First-principles data

crystal & symmetry & case & theory & remark & result \\
\hline
isolated neutral Co–Rh diatomic system & - & lowest-energy electronic solution found, head-on encounter, energy as ECM & scalar-relativistic PBE0 & not checked against measurements & distance of closest approach at 1000 eV 0.602 angstrom; distance of closest approach at 3000 eV 0.4279 angstrom \\
elementary step cyclo[C(CHCH)CHCHCHCH]* + O* -> cyclo[C(CHC)CHCHCHCH]* + OH* on the Ru(10-11) surface & - & - & rev-vdW-DF2 & this method missed its lab check & activation energy Ea (reference: reactants adsorbed separately) 1.36 eV \\
the transition state of the gas-phase protolysis TiI4 + CH3CH(CH3)OH → Ti(CH3CH(CH3)O)I3 + HI & - & singlet path & ωB97X-D3(BJ) & - & imaginary frequency magnitude 957 cm-1; Hirshfeld fragment charge (first reactant) -0.10 e \\
zinc-blende GaAs & F-43m, No. 216 & Fe-for-Ga substitution & r2SCAN with HSE06 band edges & unreliable, as a larger cell changes the relaxation energy greatly; this method missed its lab check on levels & mean phonon energy ħω for electron capture at q = 0 26 meV \\
the gas-phase dissociation InMe3(CO) → InMe2(CO) + CH3 & - & - & CCSD(T)//ωB97X-D3(BJ) & not checked against measurements & 0 K bond dissociation energy 2.78 eV \\
amorphous SiO2 & - & one Ar atom, at one cell's bottleneck, in a ring of 9 Si and 9 O atoms, centred 2.18 Å from the nearest atom of the undisturbed glass, closest contact Ar to O 2.61 Å & rev-vdW-DF2 on r2SCAN+rVV10 geometries & not checked against measurements; a learned potential made the glass & Ea for permeation (highest transition state on the easiest route through the glass vs. the free gas) 1.31 eV; overall diffusion barrier along the optimal minimum-energy path (MEP) through the glass, referenced to the lowest-energy site 1.59 eV \\
amorphous InGaZnO4 of low density (4.75 g/cm³) & - & O atom (bonded to 1 Ga and 2 Zn; 3.74 Å from the defect) at an O vacancy holding one H (charge +1; as H on metal; the missing O was bonded to 3 In; nearest metals In at 1.9 Å, In at 2.1 Å, In at 2.1 Å, Zn at 3.2 Å and Zn at 3.4 Å) & r2SCAN meta-GGA & such values missed their lab check; a learned potential made the glass & ¹⁷O quadrupolar coupling constant C_Q 4.60 MHz; EFG asymmetry parameter η 0.89 \\
HfSiO4 & I41/amd & Bi on Hf's site & DD-RSH-CAM & this method missed its lab check & maximum stable charge state 1 e; lower limit of the stable charge states -1 e \\
Sr-doped polar orthorhombic Hf₀.₅Zr₀.₅O₂ (Pca2₁) with Sr on 6.25% of cation sites and charge-compensating vacancies on 3.12% of O sites & - & stress-free boundary conditions, one quasirandom Hf₁₅Zr₁₅Sr₂O₆₂ simulation cell, whole-cell polarization switching that swaps polar and spacer layers & DFT (PBEsol) & not checked against measurements & transition-state energy for polarization switching, relative to the initial polar state 53.5 meV per formula unit; energy of the polarization-reversed state with respect to the starting state, for a fixed dopant arrangement 51.3 meV per formula unit; switched charge density along c divided by two (Ps) 42.6 μC/cm2 \\
heavily nitrogen-doped 4H-SiC (P6_3mc) with 0.781% carbon-site substitution (3.8×10²⁰ cm⁻³) & - & ordered neutral h-site dopants, 4 Si neighbors, undoped-host lattice (r2SCAN), site sym. 3m, w/o SOC & TASK on r2SCAN geometries & not checked against measurements; another form is close in energy, and other methods may prefer it & dopant-induced VB edge shift (host-core reference) -0.017 eV; spectral weight retained by the valence band edge 99 %; N-projected weight of the valence-band edge 0.1 %; CBM shift upon doping, with host-core alignment -0.031 eV; CBM spectral weight 96 %; N contribution to the conduction band minimum 0.4 % \\
surface obtained from bare rutile TiO₂(110) by removing 1.7 O per nm² and incorporating 2 Cl for every O lost & - & reaction O(surface) + 2 HCl(g) → 2 Cl(surface) + H2O(g), lateral cell area of 1.15 nm² & rev-vdW-DF2//r2SCAN+rVV10 & not checked against measurements; a rebuilt layer, which a real surface needn't reach; sensitive to the slab's thickness & ΔEr averaged over coverage from 0 to this value -1.11 eV; mean ΔE_rxn from 0.9 nm⁻² up to this coverage -1.04 eV \\
4H-SiC & P6₃mc, No. 186 & Zn-for-Si substitution, polytype 4H, site Si(h), charge state 0, 2 unpaired e⁻ & HSE06 hybrid DFT & rough, as its electronic state depends on the k-points & minimum principal value of the onsite force-constant tensor Φii of the zinc atom 7.5 eV/Å²; middle eigenvalue of the on-site force-constant matrix of Zn 11.6 eV/Å²; maximum principal value of the onsite force-constant tensor Φii of the zinc atom 13.9 eV/Å² \\
Σ51 (117)[1-10] symmetric tilt grain boundary in rock-salt TiN & - & - & r2SCAN meta-GGA & not checked against measurements & excess energy of the grain boundary per unit area 2.409 J/m^2; excess volume per unit interface area 1.14 angstrom \\
Ta((CH3)3CN)(N(CH3)2)3 adsorbed on Al-terminated Al3Ta(110) precovered with 15.1 H per nm² & - & simulation cell of 1.86 nm² in the surface plane & RPBE//rev-vdW-DF2 & the same calculation in rev-vdW-DF2 missed its lab check on clean surfaces; it binds differently on the clean surface & change in E_ads with respect to the pristine surface (positive = less strongly bound) 0.72 eV \\
isolated neutral Ca–Re diatomic system & - & most stable electronic state found, E = 0 for the dissociated atoms & scalar-relativistic Hartree-Fock & not checked against measurements; lacks spin-orbit coupling, which matters here & potential energy of interaction with the atoms 1.6 Å apart 14.19 eV; potential energy of interaction with the atoms 1.8 Å apart 7.886 eV; potential energy of interaction with the atoms 2 Å apart 5.094 eV; potential energy of interaction with the atoms 2.2 Å apart 3.466 eV; potential energy of interaction with the atoms 2.4 Å apart 2.186 eV \\
an isolated pair of neutral O and Zr atoms & - & lowest electronic state found, classical scattering by the repulsive part of the potential, by centre-of-mass energy & scalar-relativistic CCSD(T) & not checked against measurements & momentum transfer cross-section σmt at a collision energy of 100 eV 2.54 Å² \\